According to HISS, a GaIn₂Sb₃(001) slab [C2/m] (16.8 Å film) (remark: doubtful: it includes the strain energy of another functional's geometry) has a surface energy σ of 0.22 J/m^2.

According to GGA-PBEsol, the (10-10) surface of Y3Rh2NiIn3 [P-62m] (12.8 Å film) has a surface energy σ of 1.49 J/m^2.

At the HSEsol level, the (100) surface of LaTaGe [P4/nmm] (4.0 Å film) (remark: doubtful: it includes the strain energy of another functional's geometry) shows a surface energy σ of 1.70 J/m^2.

At the HSE06 hybrid DFT level, a vanadium dioxide(110) slab [Cmcm] (4.7 Å film) (remark: doubtful: it includes the strain energy of another functional's geometry) shows a surface energy σ of 0.47 J/m^2.

At the HSE06 hybrid DFT level, the (100) surface of Pd5Au2Sb [I4/mmm] (6.1 Å film) (remark: doubtful: it includes the strain energy of another functional's geometry) shows a surface energy σ of 1.21 J/m^2.

According to MACE-MPA-0 (machine-learned potential), a Cr₂NRh(11-20) slab [R3m] (6.7 Å film) has a surface energy σ of 2.39 J/m^2.

At the SevenNet-l3i5 (machine-learned potential) level, an AgAlSe₄Zn₂(100) slab [I-42m] (11.5 Å film) shows a surface energy σ of 0.53 J/m^2.

According to MACE-MPA-0 (machine-learned potential), a Ni₃Sb(111) slab [Pm-3m] (6.4 Å film) has a surface energy σ of 1.20 J/m^2.

According to HSE06 hybrid DFT, the (001) surface of YFe4Sn6 [I-42m] (14.1 Å film) (remark: doubtful: it includes the strain energy of another functional's geometry) has a surface energy σ of 0.69 J/m^2.

At the r2SCAN meta-GGA level, a CaSe₆Sn₄(010) slab [Cmm2] (8.8 Å film) (remark: doubtful: it includes the strain energy of another functional's geometry) shows a surface energy σ of 0.20 J/m^2.

At the WC level, a GaReSi(110) slab [P4/nmm] (4.5 Å film) (remark: doubtful: it includes the strain energy of another functional's geometry) shows a surface energy σ of 2.20 J/m^2.

At the r2SCAN+SOC level, the (11-20) surface of ZrNb3C3 [R3m] (7.9 Å film) (remark: doubtful: it includes the strain energy of another functional's geometry) shows a surface energy σ of 2.95 J/m^2.

According to SevenNet-0 (machine-learned potential), a L12 Rh₃V(111) slab (8.7 Å film) has a surface energy σ of 1.91 J/m^2.

According to r2SCAN+D4+SOC, a Mg₂STe(11-20) slab [R3m] (10.6 Å film) (remark: doubtful: it includes the strain energy of another functional's geometry) has a surface energy σ of 0.44 J/m^2.

At the Stillinger-Weber (force field) level, a Cd₄HgS₄Te(010) slab [Cm] (8.4 Å film) shows a surface energy σ of 0.77 J/m^2.

At the HSE06 hybrid DFT level, a manganese gallate(010) slab [C2/m] (7.5 Å film) (remark: not the ground state) shows a surface energy σ of 1.22 J/m^2.